Calculated properties

acetone adsorbed on hydroxylated monoclinic HfO2(-111), with 2.3 terminal OH and 2.3 bridging OH per nm², coverage 0.76 per nm², intact by r2SCAN+rVV10 (remark: a bond of the surface opens) → deformation energy of the surface 1.54 eV, deformation energy of the adsorbate 1.68 eV, interaction energy of the deformed adsorbate and surface -4.56 eV, nonlocal dispersion term of the adsorption energy -0.35 eV